Simulation summary

[HSEsol] Y3Ge2Si2(001) in C2/m, thickness t = 6.7 Å: density of states N(E) averaged over approximately EF ± 0.2 eV = 0.460 states/eV per atom
[HSE06] Sc5SiS4 in I4/m, (110) surface, 5.8 Å film: density of states N(E) averaged over approximately EF ± 0.2 eV = 0.334 states/eV per atom
[LDA] BaSi2(10-11) in P6/mmm, thickness t = 8.7 Å: density of states N(E) averaged over approximately EF ± 0.2 eV = 0.432 states/eV per atom
[PBEsol] Al5Ni4Nb(101) in P4/mmm, thickness t = 8.4 Å: density of states N(E) averaged over approximately EF ± 0.2 eV = 0.593 states/eV per atom
[PBEsol] Zn2CuY3Mg3(10-10) in P-62m, thickness t = 19.2 Å: density of states N(E) averaged over approximately EF ± 0.2 eV = 1.037 states/eV per atom
[optB88-vdW] IrGe4(001) in Ccce, thickness t = 8.5 Å: density of states N(E) averaged over approximately EF ± 0.2 eV = 0.482 states/eV per atom
[r2SCAN] AlCuW(0001) in P3112, thickness t = 10.6 Å: density of states N(E) averaged over approximately EF ± 0.2 eV = 0.641 states/eV per atom
[PBEsol] InZn3Ca4 in I4/mmm: density of states N(E) averaged over approximately EF ± 0.2 eV = 0.581 states/eV per atom, VRH shear modulus G = 23.76 GPa, modulus of elasticity (Hill average) = 58.86 GPa, elastic stiffness constant C11 = 78.46 GPa, elastic stiffness constant C12 = 4.20 GPa, elastic stiffness constant C13 = 29.11 GPa
[r2SCAN] Cr4Mo2V3(10-10) in P-3m1, thickness t = 14.4 Å: density of states N(E) averaged over approximately EF ± 0.2 eV = 0.752 states/eV per atom
[HSE06] CuMgCa(110) in P21/c, thickness t = 8.3 Å: density of states N(E) averaged over approximately EF ± 0.2 eV = 0.478 states/eV per atom
[LDA] WV2TiN2(010) in Imm2, thickness t = 8.4 Å: density of states N(E) averaged over approximately EF ± 0.2 eV = 0.912 states/eV per atom
[PBEsol+SOC] Sn2In, (001)-cut slab, approx. thickness 7 Å, Sb instead of the outermost Sn (remark: doubtful): density of states N(E) averaged over approximately EF ± 0.2 eV = 0.754 states/eV per atom
[PBEsol] CuCo6Ti5(001) in Immm, thickness t = 18.1 Å: density of states N(E) averaged over approximately EF ± 0.2 eV = 0.813 states/eV per atom
[r2SCAN] CoIrMo2 in P4/mmm: density of states N(E) averaged over approximately EF ± 0.2 eV = 0.617 states/eV per atom, mean Fermi velocity ⟨vF⟩ = 5.272 10⁵ m/s
[rev-vdW-DF2] MnP-type NiGe(001), thickness t = 11.5 Å: density of states N(E) averaged over approximately EF ± 0.2 eV = 0.463 states/eV per atom
[mBEEF] CuGe in P63/mmc: density of states N(E) averaged over approximately EF ± 0.2 eV = 0.331 states/eV per atom, mean Fermi velocity ⟨vF⟩ = 11.28 10⁵ m/s